Simulation summary

## low quartz (SiO2), fluorine dopant on an oxygen site, total spin moment of 0 μB in the +1 charge state and 1 μB in the 0 charge state
HISS results
remark: one charge is never the lowest (negative U)
total mass-weighted distortion ΔQ (+1/0): 6.12 amu^½ Å
maximum ionic displacement between the +1 and 0 charge states: 0.93 angstrom

## baddeleyite (ZrO2), rhodium dopant on a zirconium site, total spin moment of 1 μB in the 0 charge state and 0 μB in the -1 charge state
r²SCAN results
total mass-weighted distortion ΔQ (0/-1): 1.28 amu^½ Å
maximum ionic displacement between the 0 and -1 charge states: 0.09 angstrom

## monoclinic HfO2, lanthanum dopant on a hafnium site next to a missing oxygen atom, at the O site with 3 Hf neighbors (average distance 2.08 Å), spin moment 0 μB in the +1 charge state and 1 μB in the 0 charge state
HISS results
total mass-weighted distortion ΔQ (+1/0): 3.41 amu^½ Å
maximum ionic displacement between the +1 and 0 charge states: 0.33 angstrom

## sapphire (Al2O3), rhodium dopant on an aluminum site, total spin moment of 2 μB in the -2 charge state and 1 μB in the -3 charge state
r²SCAN results
remark: one charge is never the lowest (negative U)
total mass-weighted distortion ΔQ (-2/-3): 7.85 amu^½ Å
maximum ionic displacement between the -2 and -3 charge states: 0.85 angstrom

## wurtzite GaN (space group P6_3mc), ruthenium dopant on a gallium site, total spin moment of 1 μB in the +2 charge state and 0 μB in the +1 charge state
DD-r²SCAN results
total mass-weighted distortion ΔQ (+2/+1): 1.06 amu^½ Å
maximum ionic displacement between the +2 and +1 charge states: 0.06 angstrom

## diamond cubic Si (space group Fd-3m), interstitial Re, net spin 0 μB at charge +1 and 1 μB at charge 0
r²SCAN results
total mass-weighted distortion ΔQ (+1/0): 0.45 amu^½ Å
maximum ionic displacement between the +1 and 0 charge states: 0.03 angstrom

## interstitial H near the interfaces of SiO2 on 4H-SiC(0001) and (000-1), 4.1 Å into the amorphous SiO2 from interface 2, the C face, (000-1), of 4H-SiC against SiO2, bonded to 1 O at charge +1, bonded to 1 Si at charge -1
HSE06 results
remark: one site in one model; this method missed its lab check; includes rebonding
mass-weighted distortion ΔQ (+1/-1): 7.5 amu^½ Å

## missing O atom near the interface of an Al2O3 film on Si(001), interface 2 (bottom Si(001) face against a-Al2O3), d = 3.8 Å into the Al2O3, site bonded to 3 Al atoms
HSE06 results
remark: one site in one model; a metastable level; includes a wider rearrangement of the stack; not converged with the cell's size; an unsure charge correction; a lower structure may be missing; this method missed its lab check; includes rebonding
mass-weighted distortion ΔQ (+2/+1): 11.7 amu^½ Å

## a Si vacancy near the interface of SiO2 on Si0.75Ge0.25(001) strained to Si, 2.0 Å into the Si0.75Ge0.25 from interface 2, at a site bonded to 4 Si
HSE06 results
remark: one site in one model; one charge is only metastable; a nearby site is lower; a lower state of another sort isn't counted; includes a wider rearrangement of the stack; the carrier is trapped on other atoms nearby; not converged with the cell's size; this method missed its lab check
mass-weighted distortion ΔQ (+2/+1): 2.0 amu^½ Å

## interstitial H defect in the near-interface region of model 2 of the SiO2/Si(001) stack, depth of 5.3 Å in amorphous SiO2 from interface 1, 1 O neighbor(s) in charge state +1, 1 Si neighbor(s) in charge state -1
HSE06 results
remark: one site in one model; its depth differs with its charge; this method missed its lab check; includes rebonding
mass-weighted distortion ΔQ (+1/-1): 9.0 amu^½ Å

## beta-Si3N4 (space group P6_3/m), rhenium dopant on a silicon site, total spin moment of 1 μB in the +2 charge state and 2 μB in the +1 charge state
DD-r²SCAN results
total mass-weighted distortion ΔQ (+2/+1): 1.92 amu^½ Å
maximum ionic displacement between the +2 and +1 charge states: 0.12 angstrom

## β-Ga2O3, mercury dopant on a gallium site, at the Ga site with 6 O neighbors (average distance 2.00 Å), spin moment 2 μB in the +1 charge state and 1 μB in the 0 charge state
HSE06 results
total mass-weighted distortion ΔQ (+1/0): 2.04 amu^½ Å
maximum ionic displacement between the +1 and 0 charge states: 0.19 angstrom

## interstitial oxygen near the interface between amorphous Al2O3 and the underlying amorphous InGaZnO4, 0.5 Å from interface 1 in a-InGaZnO4, bonded to 1 O for q = +2 and to 2 Ga + 1 Zn for q = -2
HSE06 results
remark: one site in one model; a metastable level; the glass itself may hold the carrier; includes a wider rearrangement of the stack; the defect moves or rebonds away from this site; this method missed its lab check; includes rebonding
mass-weighted distortion ΔQ (0/-1): 23.2 amu^½ Å

## c-In2O3, missing oxygen atom next to a hydrogen interstitial defect, total spin moment of 0 μB in the +3 charge state and 1 μB in the +2 charge state
HSE06 results
remark: one charge is never the lowest (negative U); the pair isn't bound at some charges
total mass-weighted distortion ΔQ (+3/+2): 1.99 amu^½ Å
maximum ionic displacement between the +3 and +2 charge states: 0.09 angstrom

## N(Si)2 dangling-bond defect near the interfaces of Si3N4 with the polar faces of Al0.25Ga0.75N, 3.3 Å into the amorphous Si3N4 from interface 1, the metal face, (0001), of Al0.25Ga0.75N against Si3N4
HSE06 results
remark: one site in one model; one charge is only metastable; the glass itself may hold the carrier; this method missed its lab check; includes rebonding
mass-weighted distortion ΔQ (+1/0): 5.3 amu^½ Å

## rutile GeO2, titanium dopant on a germanium site, total spin moment of 0 μB in the 0 charge state and 1 μB in the -1 charge state
r²SCAN results
remark: one charge would lose its carrier to a band
total mass-weighted distortion ΔQ (0/-1): 0.83 amu^½ Å
maximum ionic displacement between the 0 and -1 charge states: 0.06 angstrom

## V_O near the SiO2/GaN interface on the polar faces of GaN, a-SiO2/GaN(000-1) N-face, interface 2, 4.1 Å into the a-SiO2, site bonded to 2 Si
HSE06 results
remark: one site in one model; this method missed its lab check; includes rebonding
mass-weighted distortion ΔQ (+2/0): 10.6 amu^½ Å

## indium gallium zinc oxide InGaZnO4 (space group P2/m), tin dopant on an indium site next to a missing oxygen atom, cation-ordered, In site with 6 O neighbours (mean 2.19 Å) and O site with 3 In + 1 Zn neighbours (mean 2.12 Å), moment 1 μB in charge state +2 and 0 μB in charge state +1
HSE06 results
remark: one charge is never the lowest (negative U); the pair isn't bound at some charges
total mass-weighted distortion ΔQ (+2/+1): 4.17 amu^½ Å
maximum ionic displacement between the +2 and +1 charge states: 0.29 angstrom

## zinc-blende Si0.5Ge0.5 (space group F-43m), nitrogen dopant on a silicon site, ordered alloy, total magnetic moment 0 μB for q = +1 and 1 μB for q = 0
HSE06 results
total mass-weighted distortion ΔQ (+1/0): 0.68 amu^½ Å
maximum ionic displacement between the +1 and 0 charge states: 0.02 angstrom

## interstitial H near the interface of Al2O3 on As-terminated In0.5Ga0.5As(001), 5.0 Å into the amorphous Al2O3 from interface 1, the upper As-terminated (001) face of In0.5Ga0.5As against Al2O3, bonded to 1 O at charge +1, bonded to 2 Al at charge -1
HSE06 results
remark: one site in one model; one charge is only metastable; its depth differs with its charge; this method missed its lab check; includes rebonding
mass-weighted distortion ΔQ (+1/-1): 11.9 amu^½ Å

## 4H-SiC (space group P6_3mc), copper dopant on a silicon site, h configuration on the Si sublattice, M(q = +1) = 2 μ_B, M(q = 0) = 3 μ_B
HSE06 results
remark: the spin is unsure
total mass-weighted distortion ΔQ (+1/0): 0.58 amu^½ Å
maximum ionic displacement between the +1 and 0 charge states: 0.04 angstrom

## missing O atom near the interface of a Si4O5N2 film on Si(001), 2.7 Å deep in the a-Si4O5N2 layer measured from interface 2, bonded to 2 Si
HSE06 results
remark: one site in one model; one charge is only metastable; this method missed its lab check; includes rebonding
mass-weighted distortion ΔQ (+1/0): 11.8 amu^½ Å

## V_O near the a-ZrO2/a-Al2O3 interface, z = 0.6 Å into a-ZrO2 (z = 0 at interface 2), bonding neighbors: 1 Al, 3 Zr
HSE06 results
remark: one site in one model; a nearby site is lower; a lower state of another sort isn't counted; a lower structure may be missing; this method missed its lab check; includes rebonding
mass-weighted distortion ΔQ (+2/0): 14.7 amu^½ Å

## wurtzite AlN (space group P63mc), Ca on Al's site, net spin 1 μB at charge 0 and 0 μB at charge -1
HSE06 results
total mass-weighted distortion ΔQ (0/-1): 1.48 amu^½ Å
maximum ionic displacement between the 0 and -1 charge states: 0.14 angstrom